Q: What does r2SCAN give for an O vacancy decorated with 2 H atoms close to the a-Al₂O₃/bixbyite-In₂O₃(001) interface (0.1 Å into the amorphous Al2O3 from interface 1) (remark: one site in one model; a nearby site is lower; a lower state of another sort isn't counted; a lower structure may be missing; the passivant doesn't stay bonded at the defect; binding against interstitial H probably comes from the glass's unlike sites, not an attraction; the defect moves or rebonds away from this site; includes a wider rearrangement of the stack; an unsure charge correction; not checked against measurements)?
A: The binding energy (positive if bound) relative to 2 separate atoms of interstitial H 4.9 Å into the amorphous Al2O3 (Fermi level at mid-gap of bixbyite In2O3) is 1.02 eV.